Calculated properties

crystal & space group & method & remark & result \\
\hline
K2PuOs3O12 & C2 & r²SCAN & - & orbital-resolved DOS at E$_{F}$ for Pu 6d (eV⁻¹ per Pu atom) 0.067; orbital-resolved DOS at E$_{F}$ for Pu 5f (eV⁻¹ per Pu atom) 0.67; orbital-resolved DOS at E$_{F}$ for Os 5d (eV⁻¹ per Os atom) 0.98; orbital-resolved DOS at E$_{F}$ for O 2p (eV⁻¹ per O atom) 0.21 \\
Ba1 N3 W1 & C2/m, monoclinic & HSE06 & - & calculated E$_{g}$^dir 2.10 eV; calculated band gap with SOC 2.02 eV; calculated lowest direct energy gap with spin–orbit effects 2.07 eV \\
B1 Ce1 Mo1 O6 & P2$_{1}$/c, monoclinic & r2SCAN+U & - & bulk modulus B$_{0}$ 90 GPa \\
Cr1 Mn3 Nb2 & R$\bar{3}$m, rhombohedral & r²SCAN & - & main component V$_{zz}$ of the EFG tensor at Nb -3.23 ×10²¹ V/m²; η$_{Q}$(Nb) 0.00; magnitude of the Nb quadrupole coupling constant 25.0 MHz; position of the highest-frequency peak in the niobium NQR spectrum 4.16 MHz; main component V$_{zz}$ of the EFG tensor at Cr -1.68 ×10²¹ V/m²; η$_{Q}$(Cr) 0.00 \\
Ba2ScF8 & C2/m & r2SCAN shifted to the HSE06 gap & - & calculated E$_{onset}$ − E$_{g}$ 0.09 eV; E$_{onset}$ (direct absorption, α = 10/μm) 2.30 eV; α$_{direct}$ at λ = 589 nm 0.49 per μm; η$_{max}$ of an ideal 0.5 μm thick solar cell (direct transitions only) 18.9 % \\
Ac4 Li1 O12 Ti3 & P$\bar{1}$, triclinic & r2SCAN+U & - & max. atomic-sphere spin moment m$_{s}$ 0.62 μB \\
SrThBr6 & C2/m & r2SCAN+rVV10 shifted to the HSE06 gap & - & static refractive index n(0) 1.82; electronic part of the relative permittivity (ε$_{el}$) 3.32; index of refraction n for 589 nm light 1.86; static electronic birefringence 0.031; Δn(589 nm) 0.033; V$_{d}$ 28 \\
Ga1 I6 Na2 Tl3 & C2/m, monoclinic & r2SCAN+rVV10 & - & E above hull 46 meV per atom; E$_{coh}$ 2.64 eV per atom; volumetric mass density 5.49 g/cm³; formation energy E$_{f}$ calculated with spin–orbit coupling (SOC) -0.832 eV per atom \\
Sb2 Tb1 & Cmce, orthorhombic & r2SCAN+rVV10 & - & resistivity–mean free path product along the worst axis 151 ×10⁻¹⁶ Ω m² \\
CoPt(NH3)4(C2O4)2·4H2O & I222 & r2SCAN+U+rVV10 & - & net spin moment 0.07 Bohr magnetons per atom \\
La1 Mg1 Sn6 & P4/mmm, tetragonal & r²SCAN & - & E$_{f}$ -0.26 eV per atom \\
Am2 Cl8 Rb1 & C2/m, monoclinic & r2SCAN+rVV10 & - & main component V$_{zz}$ of the EFG tensor at Rb 1.41 ×10²¹ V/m²; η$_{Q}$(Rb) 0.66; magnitude of the Rb quadrupole coupling constant 4.56 MHz; position of the highest-frequency peak in the rubidium NQR spectrum 2.44 MHz \\
SrTa4S8 & C2/m & r²SCAN & - & E above hull 88 meV per atom; E$_{coh}$ 5.79 eV per atom; volumetric mass density 5.96 g/cm³; formation energy E$_{f}$ calculated with spin–orbit coupling (SOC) -1.381 eV per atom \\
Ta2VF12 & P-1 & r2SCAN+U+rVV10 & - & E above hull 0.0 meV per atom; volumetric mass density 5.30 g/cm³; formation energy E$_{f}$ calculated with spin–orbit coupling (SOC) -3.406 eV per atom \\
Ba1 Te3 & Pmm2, orthorhombic & r2SCAN+rVV10 & - & E$_{f}$ -1.02 eV per atom \\
NH4Li(NH3)4PNH2S3·NH3 & P-1 & r2SCAN+rVV10 & - & dE_g/dP 122 meV/GPa; calculated hydrostatic deformation potential of the gap (dE_g/dlnV) -1.77 eV; calculated a$_{V}$ (lowest direct gap) -1.75 eV; K 14.5 GPa \\
Al11 Y1 & I4$_{1}$/amd, tetragonal & r²SCAN & - & volume-normalized absorption cross section of a small nanosphere in water (400–700 nm) 4.6 μm²/μm³; volume-normalized absorption cross section of a small nanosphere in water (700–1350 nm) 1.1 μm²/μm³ \\
Np2 O9 P2 & Cmce, orthorhombic & r2SCAN+U & - & minimum phosphorus–oxygen bond distance d$_{min}$ 1.51 angstrom; minimum neptunium–oxygen bond distance d$_{min}$ 2.08 angstrom \\
Zr5Ru3 & P4/mmm & r²SCAN & - & ε$_{2}$^inter(0.5 eV) 68; ε$_{2}$^inter(0.75 eV) 41; ε$_{2}$^inter(1 eV) 37; ε$_{2}$^inter(1.25 eV) 31; ε$_{2}$^inter(1.5 eV) 30; ε$_{2}$^inter(2 eV) 25 \\
Fe2 Hf1 Ti3 & P4/mmm, tetragonal & r²SCAN & - & minimum titanium–iron bond distance d$_{min}$ 2.57 angstrom; minimum hafnium–titanium bond distance d$_{min}$ 3.01 angstrom \\
Ag2TiO3 & C2/c & r²SCAN & - & electron eff. mass (21° off the (100) normal) 0.79 m0; electron effective mass along b 0.83 m0; m$_{e}$* at 21° from c 3.4 m0 \\
As2 Ga1 Ni8 & Immm, orthorhombic & r²SCAN & - & L* value 80; CIE 1976 a* coordinate -1; b* 11; CIELAB chroma 11 \\
MnSn2S4 & Imma & r²SCAN & - & main component V$_{zz}$ of the EFG tensor at Mn 1.95 ×10²¹ V/m²; η$_{Q}$(Mn) 0.48; magnitude of the Mn quadrupole coupling constant 15.6 MHz; position of the highest-frequency peak in the manganese NQR spectrum 4.49 MHz \\
Ca2(O2)Br3 & C2/m & r2SCAN+rVV10 & - & energy offset ΔE to the next same-spin valence band 0.09 eV \\
Rb4 S1 Se1 & R$\bar{3}$m, rhombohedral & r2SCAN+rVV10 & - & splitting of the top two valence bands 0.00 eV \\
H1 Pb1 Se1 & P2$_{1}$/c, monoclinic & r2SCAN+rVV10 & - & mean Bader charge on lead atoms 0.93 e; mean Bader charge on hydrogen atoms -0.01 e; mean Bader charge on selenium atoms -0.92 e \\
Ag2 Cu1 La3 & P4/mmm, tetragonal & r²SCAN & - & G 18.8 GPa; Young's modulus 50.5 GPa; negative ratio of transverse to axial strain 0.35; volumetric mass density 7.25 g/cm³; K 54.4 GPa; universal anisotropic index 0.21 \\
Ru1 Zn5 & Immm, orthorhombic & r²SCAN & - & ε$_{2}$^inter(3 eV) 21; ε$_{2}$^inter(5 eV) 14 \\
Ag3 Ga3 Sr1 & R$\bar{3}$m, rhombohedral & r²SCAN & - & E$_{f}$ -0.21 eV per atom \\
Pt4 Rh7 Ru1 & P$\bar{3}$m1, trigonal & r²SCAN & - & orbital-resolved DOS at E$_{F}$ for Ru 4d (eV⁻¹ per Ru atom) 1.03; orbital-resolved DOS at E$_{F}$ for Rh 4d (eV⁻¹ per Rh atom) 1.46; orbital-resolved DOS at E$_{F}$ for Pt 5d (eV⁻¹ per Pt atom) 1.14 \\
Ag1 Au1 N2 Sr4 & Amm2, orthorhombic & r²SCAN & metallic, and in good metals electrons carry most of the heat & bulk/shear modulus ratio 1.89; speed of longitudinal sound waves 3.70 km s⁻¹; S-wave velocity V$_{S}$ 2.06 km s⁻¹; average speed of sound 2.30 km s⁻¹; T$_{D}$ 238 K; κ$_{min}$ 0.53 W m-1 K-1 \\
In1 Pd6 Zn3 & P2$_{1}$/m, monoclinic & r²SCAN & - & electronic density of states at the Fermi level N(E$_{F}$) 0.28 per eV per atom \\